{"compound": "Zr3AlC", "space_group": "Pm-3m, cubic", "method": "PET-OMat-S (machine-learned potential)", "bulk modulus [GPa]": 132}
{"compound": "TaW7", "space_group": "P4/mmm, tetragonal", "method": "EAM (force field)", "bulk modulus [GPa]": 294}